Cu₄TiSe₄ in R3m, temperature: 300 by Boltzmann equation in PET-MAD, on a structure that the potential relaxed and DFT didn't => isotropic average of the lattice thermal conductivity κl at room temperature from MLP-based BTE calculations 1.49 W m-1 K-1, highest principal lattice thermal conductivity at room temperature from the Peierls–Boltzmann equation with a machine-learned force field 1.64 W m-1 K-1, κL along the lowest-κ direction at room temperature (MLIP, BTE) 1.19 W m-1 K-1, lattice thermal conductivity anisotropy ratio κ_max/κ_min at room temperature (BTE, machine-learned potential) 1.37, direction-averaged LTC in the isotopically pure limit at room temperature (MLP-based phonon BTE) 1.51 W m-1 K-1, average phonon linewidth-to-frequency ratio at room temperature from the Boltzmann transport equation with a machine-learned interatomic potential 4.91 %
K₂CdSnTe₄ in I-4 by r2SCAN meta-GGA => E_f -0.75 eV per atom
(110)-oriented ScTiRuRh surface in F-43m by r2SCAN meta-GGA => work function Φ 4.12 eV
Ni2IrPt2 in C2/m by r²SCAN+rVV10 => shear modulus of elasticity 110 GPa, E 291 GPa
Ti₉Ge₅Si₂ in I-42m by DFT (PBEsol) => E_f -0.73 eV per atom
(010)-oriented PtTiO₄ surface in Cmmm by r2SCAN meta-GGA => work function Φ 6.41 eV
InGaHf₂N₂Cl₂ in P-3 by r2SCAN meta-GGA => average volume per atom 19.6 Å^3/atom
Tl₂Ge₂Te₃ in C2/c by r²SCAN+rVV10 => net spin moment 0.00 μ_B/atom
strontium-intercalated graphite (SrC₆) by r2SCAN meta-GGA => average volume per atom 11.4 Å^3/atom
LiCr(TeO3)2 in P3 by r²SCAN+U, with HSE06's ε∞ => highest zone-centre vibrational frequency including the LO shift 877 cm^-1
HgIn2Se2Br3 in P-1 by r²SCAN+rVV10 => computed Eg^dir 2.46 eV
cubic perovskite BaNbO3 in Pm-3m by r2SCAN meta-GGA => vF (rms) 6.82 10⁵ m/s, ħω_p,a 4.69 eV, unscreened plasma frequency along b 4.69 eV, c-axis plasma energy ħω_p 4.69 eV
columbite-type MgV₂O₆ by r2SCAN meta-GGA => κ_lat along the a axis at room temperature from the phonon Boltzmann equation in r2SCAN 4.35 W m-1 K-1, component of the lattice thermal conductivity tensor along b at room temperature (DFT-r2SCAN, BTE) 3.71 W m-1 K-1, lattice thermal conductivity along the c axis at room temperature (BTE, r2SCAN) 7.07 W m-1 K-1, r2SCAN BTE mean free path Λ50 at 50% thermal conductivity accumulation at room temperature 18.5 nm, isotopically pure average lattice thermal conductivity at room temperature (r2SCAN, BTE) 5.09 W m-1 K-1, proportion of heat-carrying phonon scattering due to four-phonon interactions in an r2SCAN BTE calculation at room temperature 5.0 %
Cs₂Tl₈Al₁₀HfGe₉O₄₀ in P1 by HSE06 hybrid DFT => ε∞ 2.98, frequency of the lowest-lying optic mode at the zone centre 19 cm^-1, highest zone-centre vibrational frequency including the LO shift 1022 cm^-1
V6CoGa in Pm-3, spin-orbit: if heavy by isotropic Eliashberg theory in r²SCAN => isotropic Eliashberg Tc 20.6 K
Ac₃O₄ in I-43d by r²SCAN+rVV10 => net spin moment 0.12 μ_B/atom
Mg2HgTe3 in P31, temperature: 900, bands: hse06, carriers: holes, doping: 19 by AMSET without the carriers' screening of phonons (r²SCAN's bands fitted to HSE06's, with spin-orbit coupling) => AMSET-calculated hole mobility μh at 900 K 6 cm2/V·s, AMSET hole mobility along the second-best axis at 900 K 6 cm2/V·s, relative contribution of polar optical phonons to hole scattering in the pure crystal at 900 K 97 %, intrinsic hole–polar-phonon scattering rate at 900 K 315.4 per ps, μh (p = 10¹⁹ cm⁻³, 900 K, AMSET) 6 cm2/V·s, p-type conductivity at p = 10¹⁹ cm⁻³ and 900 K (AMSET) 9 S/cm
YFe₃RhAs₁₂ in P2/c by r2SCAN meta-GGA => shear modulus of elasticity 96 GPa, E 231 GPa
NaAg3Ni2O6 in R-3c, temperature: 300 by Boltzmann equation in PET-MAD, on a structure that the potential relaxed and DFT didn't => κC/(κP + κC) at room temperature (phonon BTE, ML potential) 4.07 %, relative contribution of four-phonon processes to the scattering of heat-carrying modes at room temperature, from the Boltzmann transport equation with a machine-learned potential 14.8 %, cutoff MFP giving half of the total lattice thermal conductivity at room temperature by the BTE with a machine-learned force field 28.0 nm, aa component of the lattice thermal conductivity tensor at room temperature (phonon Boltzmann equation, ML interatomic potential) 9.07 W m-1 K-1, b-axis lattice thermal conductivity at room temperature (machine-learned interatomic potential, phonon BTE) 9.07 W m-1 K-1, lattice thermal conductivity along [001] at room temperature obtained by solving the BTE with MLIP force constants 13.42 W m-1 K-1
(010)-oriented Zn₇CrSn₄N₁₂ surface in Pmn2₁, ISPIN = 1 by r2SCAN meta-GGA => surface energy per unit area 0.95 J m-2
NbSe₂I₂ in C2/m, temperature: 600, bands: hse06, carriers: electrons, doping: 19 by strained cells' stresses (r²SCAN+rVV10) => longitudinal elastic constant supplied to AMSET 39 GPa
Zr₄Ni₄GaGe₂As in R3m by r2SCAN meta-GGA => density ρ 7.32 g/cc, energy above the lowest-energy combination of other phases 41 meV atom⁻¹, cohesive energy 5.39 eV per atom
(0001)-oriented Li₂PdSi surface in R-3m by r2SCAN meta-GGA => work function Φ 2.87 eV
GaGeP in P3m1, temperature: 300 by r2SCAN meta-GGA => highest principal lattice thermal conductivity (LTC) at room temperature from an r2SCAN phonon BTE calculation 48.14 W m-1 K-1, isotopically pure average lattice thermal conductivity at room temperature (r2SCAN, BTE) 49.44 W m-1 K-1, proportion of heat-carrying phonon scattering due to four-phonon interactions in an r2SCAN BTE calculation at room temperature 8.0 %, r2SCAN BTE mean free path Λ50 at 50% thermal conductivity accumulation at room temperature 318.7 nm, κ_lat along the a axis at room temperature from the phonon Boltzmann equation in r2SCAN 48.14 W m-1 K-1, component of the lattice thermal conductivity tensor along b at room temperature (DFT-r2SCAN, BTE) 48.14 W m-1 K-1